First-principles data

Calculations on TaC (No. 225) (tensile axis ∥ [100], all other σ_ij = 0) with DFT (r2SCAN) (remark: not checked against measurements; in r2SCAN an instability sets in before the peak) yield an engineering tensile strain at peak stress of 15 %.
With RPBE, we obtain for LiNbO3 (No. 161) (LiNbO3-type, uniaxial tension along [10-10], other stress components relaxed) (remark: not checked against measurements; the functionals may not fail in the same way) an engineering tensile strain at peak stress of 5.3 %.